1. Cs4F2ICl in P4/mbm, No. 127: LDA (remark: doubtful: it includes the strain energy of another functional's geometry) energy relative to the P4/m ordering 13.61 meV/atom